Computed values

formula	symmetry	functional	result
tetragonal SrPtSn3	I4mm, No. 107	r2SCAN	principal EFG component V_zz at the Sr site 1.48 ×10²¹ V/m²; Sr quadrupolar asymmetry parameter η_Q 0.00; Sr quadrupolar coupling constant C_Q (absolute value) 10.9 MHz; frequency of the uppermost Sr NQR line 1.81 MHz
tetragonal CeTcPH	P4/nmm, No. 129	r2SCAN	principal EFG component V_zz at the H site -0.06 ×10²¹ V/m²; H quadrupolar asymmetry parameter η_Q 0.00; H quadrupolar coupling constant C_Q (absolute value) 0.0043 MHz; frequency of the uppermost H NQR line 0.0032 MHz
Sr4Ga2Bi5	P2/m	r2SCAN+rVV10	principal EFG component V_zz at the Ga site 4.70 ×10²¹ V/m²; Ga quadrupolar asymmetry parameter η_Q 0.96; Ga quadrupolar coupling constant C_Q (absolute value) 19.4 MHz; frequency of the uppermost Ga NQR line 11.1 MHz
rhombohedral Zr3Pt4	R-3, No. 148	r2SCAN	principal EFG component V_zz at the Zr site -3.19 ×10²¹ V/m²; Zr quadrupolar asymmetry parameter η_Q 0.24; Zr quadrupolar coupling constant C_Q (absolute value) 13.6 MHz; frequency of the uppermost Zr NQR line 4.03 MHz
LaYPd4Ga2	P-6m2	r2SCAN	principal EFG component V_zz at the La site -11.9 ×10²¹ V/m²; La quadrupolar asymmetry parameter η_Q 0.00; La quadrupolar coupling constant C_Q (absolute value) 59.2 MHz; frequency of the uppermost La NQR line 12.7 MHz; principal EFG component V_zz at the Y site -4.15 ×10²¹ V/m²; Y quadrupolar asymmetry parameter η_Q 0.00
tetragonal Y2Pt4CuAs3	P-4m2, No. 115	r2SCAN	principal EFG component V_zz at the Y site 1.22 ×10²¹ V/m²; Y quadrupolar asymmetry parameter η_Q 0.82; principal EFG component V_zz at the Cu site 1.10 ×10²¹ V/m²; Cu quadrupolar asymmetry parameter η_Q 0.00; Cu quadrupolar coupling constant C_Q (absolute value) 5.85 MHz; frequency of the uppermost Cu NQR line 2.93 MHz
tetragonal Zr4RhAl	I422, No. 97	r2SCAN	principal EFG component V_zz at the Zr site -7.79 ×10²¹ V/m²; Zr quadrupolar asymmetry parameter η_Q 0.74; Zr quadrupolar coupling constant C_Q (absolute value) 33.1 MHz; frequency of the uppermost Zr NQR line 9.16 MHz; principal EFG component V_zz at the Rh site -5.55 ×10²¹ V/m²; Rh quadrupolar asymmetry parameter η_Q 0.00
triclinic BaBeP2O7	P-1, No. 2	r2SCAN	principal EFG component V_zz at the Ba site -7.59 ×10²¹ V/m²; Ba quadrupolar asymmetry parameter η_Q 0.56; Ba quadrupolar coupling constant C_Q (absolute value) 43.3 MHz; frequency of the uppermost Ba NQR line 22.8 MHz; principal EFG component V_zz at the Be site -0.147 ×10²¹ V/m²; Be quadrupolar asymmetry parameter η_Q 0.97
orthorhombic La2Rh2Ag	Immm, No. 71	r2SCAN	principal EFG component V_zz at the Ag site 15.2 ×10²¹ V/m²; Ag quadrupolar asymmetry parameter η_Q 0.61
Zr3Pd2PtAl3	P-62m	r2SCAN	principal EFG component V_zz at the Zr site 2.18 ×10²¹ V/m²; Zr quadrupolar asymmetry parameter η_Q 0.68; Zr quadrupolar coupling constant C_Q (absolute value) 9.29 MHz; frequency of the uppermost Zr NQR line 2.59 MHz; principal EFG component V_zz at the Pd site 14.0 ×10²¹ V/m²; Pd quadrupolar asymmetry parameter η_Q 0.00
monoclinic CsRb2TlBr4	P2/m, No. 10	r2SCAN+rVV10	principal EFG component V_zz at the Cs site -1.86 ×10²¹ V/m²; Cs quadrupolar asymmetry parameter η_Q 0.39; Cs quadrupolar coupling constant C_Q (absolute value) 0.155 MHz; frequency of the uppermost Cs NQR line 0.033 MHz; principal EFG component V_zz at the Tl site -1.38 ×10²¹ V/m²; Tl quadrupolar asymmetry parameter η_Q 0.95
tetragonal Ca2MgAg4Al3	P-4m2, No. 115	r2SCAN	principal EFG component V_zz at the Ca site 0.84 ×10²¹ V/m²; Ca quadrupolar asymmetry parameter η_Q 0.16; Ca quadrupolar coupling constant C_Q (absolute value) 0.833 MHz; frequency of the uppermost Ca NQR line 0.178 MHz; principal EFG component V_zz at the Mg site 0.47 ×10²¹ V/m²; Mg quadrupolar asymmetry parameter η_Q 0.00